DFT results

HSE06@PBE gives the (010) Ag2S surface (space group No. 63) (6.9 Å thin film) a theoretical band gap of 2.98 eV. In experiments on bulk Ag2S (P21/c), the band gap is 1.1 eV (approximate value).

DFT (r2SCAN) predicts that the (11-20) SiGe3 surface (space group No. 156) (H-passivated thin film, t = 8.0 Å) has an ionization potential (IP) of 4.90 eV.

DFT (r2SCAN) gives a freestanding sheet of ReMoW2S8 (remark: doubtful: a missing or small moment may come from starting with too little spin, or none) a density of states N(E) averaged over approximately E_F ± 0.4 eV of 0.353 states/eV per atom.

DFT-PBE predicts that a (100) film of Na2Au3 (about 7 Å thick, with Ag for the outermost Au) has an avg. NN distance r_NN of 2.842 angstrom, a thickness t measured between outermost atomic centres of 4.786 angstrom and a nearest-neighbour separation between a substitutional atom and the host film of 2.771 angstrom.

DFT-PBEsol predicts that the point defect Y(Sc)^{×} (site 1 of 3) in Sc5YN6 (space group No. 10) (cell size N_atoms = 24) has a theoretical E_gap (HOMO-LUMO) of 0.000 eV.

hybrid DFT (HSE06) gives AlCo4CuSe8 (space group No. 216) a theoretical largest eigenvalue gap in the neighborhood of the Fermi level of 1.145 eV and a theoretical E_gap (HOMO-LUMO) of 1.145 eV.

PW91 gives the (110) SnZnTi2 surface (space group No. 47) (11.8 Å thin film) (remark: doubtful: it includes the strain energy of another functional's geometry) a surface energy of 1.13 J/m².

hybrid DFT (HSE06) predicts that the (010) Au2S3 surface (space group No. 43) (10.6 Å thin film) (remark: doubtful: the step to a band edge, which was taken from another method's bands, may not hold here) has an ionization potential (IP) of 5.77 eV.

PBE0@PBE gives Al3PN2 (space group Cmc21) a theoretical minimum direct energy gap of 4.219 eV.

PET-OMat-S (machine-learned potential) gives the point defect Va(Se)^{×} (site 1 of 3) in As2Se3 (space group No. 12) (30-atom simulation cell, Se-rich chemical potentials) (remark: doubtful: it includes the strain energy of another functional's geometry) a formation energy of 1.18 eV.

DFT (r2SCAN) gives the point defect Cd(In) (site 3 of 3) in AlIn3O6 (space group No. 146) (1/12 substitution) a unit-cell edge length a of 5.338 angstrom, a c lattice constant of 14.13 angstrom, an avg. dopant–NN distance (6 neighbors) of 2.296 angstrom and a relative change in volume per atom of 0.461 %.

DFT (LDA) gives Be5Sc (space group P6/mmm) a density of states N(E) averaged over approximately E_F ± 0.4 eV of 0.273 states/eV per atom.

PET-MAD-S 1.6 (machine-learned potential) predicts that the (010) AlGaSb2 surface (space group No. 8) (5.6 Å thin film) has a surface energy of 0.26 J/m².

DFT-PBEsol predicts that the (100) Cr2Ti3N5 surface (space group No. 12) (8.4 Å thin film) has a magnetic moment per atom of 0.39 μ_B/atom.

WC predicts that the (10-10) Sn2CuAu surface (space group No. 164) (3.7 Å thin film) has a surface energy of 0.83 J/m².

RPBE gives the (010) Ta3N5 surface (space group No. 63) (10.2 Å thin film) (remark: doubtful: it includes the strain energy of another functional's geometry) a surface energy of 1.31 J/m².

DFT-PBE gives WSiC2 (space group No. 160) (remark: without LO-TO splitting) a maximum zone-center phonon frequency (no LO-TO splitting) of 765 cm-1.

DFT (LDA) gives AlBN2 (space group R3m) a theoretical band gap of 3.09 eV.

DFT (r2SCAN) predicts that the point defect N(i)^{×} in Pd4Y3 (space group No. 148) (cell size N_atoms = 28) has a density of states N(E) averaged over approximately E_F ± 0.4 eV of 0.444 states/eV per atom.

MACE-MPA-0 (machine-learned potential) gives the (001) CoMnLi2As2 surface (space group No. 115) (6.2 Å thin film) a surface energy of 0.32 J/m².

DFT (r2SCAN) gives TaWMo (space group I4mm) a unit-cell edge length a of 3.195 angstrom and a c lattice constant of 9.657 angstrom.

DFT-PBEsol gives CdMgSTe (space group No. 25) a reciprocal of the direction-averaged inverse hole effective mass of 0.363 m_e.

PBE+D3(BJ) predicts that the (0001) alpha-quartz GeO2 surface (space group No. 152) (13.4 Å thin film) has a conduction band minimum below the vacuum level of 5.13 eV.

HSE06@PBE gives the (110) chalcopyrite GaAgS2 surface (space group No. 122) (7.9 Å thin film) a theoretical minimum direct energy gap of 2.874 eV. Experiment gives bulk GaAgS2 (chalcopyrite, I-42d) a band gap of 2.7 eV (298 K).

HSE03 gives Na4Se5S (space group No. 8) (remark: doubtful: it includes the strain energy of another functional's geometry) a mixing energy relative to Na2S3 and Na2Se3 in the Cmc21 structure of 14.08 meV/atom.

DFT-PBEsol gives the (100) TiZrO4 surface (space group No. 51) (7.8 Å thin film) a surface energy of 0.76 J/m².

DFT-PBE gives the point defect Cd(Ga) in A15 GaV3 (space group No. 223) (1/8 substitution) a unit-cell edge length a of 4.808 angstrom, an avg. dopant–NN distance (12 neighbors) of 2.780 angstrom and a relative change in volume per atom of 1.336 %.

DFT (LDA) gives BiSb3Se2Te4 (space group No. 8) a conduction-band effective mass of 0.12 m_e.

DFT-PBEsol gives TiVSi4 (space group Pm) a density of states N(E) averaged over approximately E_F ± 0.4 eV of 0.505 states/eV per atom.

PW91 gives a (110) film of Ca (about 10 Å thick, with Ba for the outermost Ca) a WF of 2.36 eV.

MACE-MPA-0 (machine-learned potential) gives Sn2GeSi9 (space group No. 157) a formation enthalpy of 0.08 eV/atom.

hybrid DFT (HSE06) predicts that Pb2Sb3AsO12 (space group No. 149) has a theoretical band gap of 3.17 eV.